First-principles data

Q: What does HSE06 hybrid DFT give for the Hf5NbFe4 (110) surface [P4/mmm, no. 123] (film thickness 4.4 Å)?
A: The WF is 3.90 eV.

Q: What does r2SCAN meta-GGA give for the V4NiGa (010) surface [Cmmm, no. 65] (film thickness 6.2 Å)?
A: The electronic DOS in a window of about ±0.2 eV centered on the Fermi energy is 1.496 states/eV per atom.

Task: estimate the DFT-LDA result for an O dopant on a N site (O_N) in pyrite-type GeN2 [Pa-3, no. 205] (1 out of 16).
Answer: net spin magnetization integrated over the cell 1 μB and largest on-site spin moment 0.642 μB

Task: estimate the HSE06 hybrid DFT result for a Nb dopant on a Hf site (Nb_Hf) in Zn2HfO4 [Pbam, no. 55] (1 out of 4).
Answer: calculated largest energy gap near the Fermi level 2.273 eV, calculated HOMO-LUMO energy gap ΔEHL 1.819 eV, net spin magnetization integrated over the cell 1 μB and largest on-site spin moment 0.780 μB

Task: estimate the r2SCAN meta-GGA result for Mn3Co4Ga [I4/mmm].
Answer: electronic DOS in a window of about ±0.2 eV centered on the Fermi energy 0.690 states/eV per atom, spin polarization near EF 60.85 % and largest on-site spin moment 3.175 μB

Task: estimate the HISS+SOC result for the K5AuCl4 (010) surface [C2/m, no. 12] (film thickness 6.7 Å).
Answer: calculated minimum vertical band gap 3.633 eV

Q: What does HSE06 hybrid DFT give for the BaSrTe2 (10-10) surface [R-3m, no. 166] (film thickness 8.3 Å)?
A: The calculated minimum vertical band gap is 1.424 eV.

Task: estimate the SevenNet-0 (machine-learned potential) result for Ag4Al3 [Fmmm, no. 69].
Answer: atomic volume 16.9 Å3/atom

Task: estimate the optB88-vdW result for a Sb dopant on a Bi site (Sb_Bi) in Sc4BiSe2 [P21/m, no. 11] (1 out of 4) (remark: doubtful: it includes the strain energy of another functional's geometry).
Answer: substitution energy -0.63 eV

Q: What does optB88-vdW give for a Tl dopant on an Al site (Tl_Al) in SrRhAl4Si2 [P4/mmm, no. 123] (1 out of 16)?
A: The electronic DOS in a window of about ±0.4 eV centered on the Fermi energy is 0.253 states/eV per atom.

Q: What does DFT (PBEsol) give for the LaRuCoB2 (100) surface [I-4m2, no. 119] (film thickness 7.5 Å)?
A: The surface energy per unit area is 2.32 J m-2.

Q: What does HSE06 hybrid DFT give for the SrPb2F6 (110) surface [Immm, no. 71] (film thickness 10.1 Å)?
A: The electron affinity (EA) is 1.73 eV.

Q: What does HISS give for the Mn3B2 (101) surface [P4/mbm, no. 127] (film thickness 7.7 Å) (remark: doubtful: it includes the strain energy of another functional's geometry)?
A: The surface energy per unit area is 2.27 J m-2.

Q: What does r2SCAN+rVV10 give for the BeCdSSe (11-20) surface [P3m1, no. 156] (film thickness 17.1 Å)?
A: The ionization potential is 5.29 eV.

Q: What does PBEsol+DMFT give for a neutral Ga vacancy in MnGaSi [I4/mmm] (30-atom cell)?
A: The largest lasting magnetic moment of any d shell in the paramagnetic regime is 0.366 μB and the largest equal-time local magnetic moment of any d shell is 1.867 μB.

Task: estimate the r2SCAN meta-GGA result for Y5Pd2Ag [Fmmm, no. 69].
Answer: lattice parameter a 10.99 angstrom, unit-cell parameter b 10.99 angstrom and length of lattice vector c 13.48 angstrom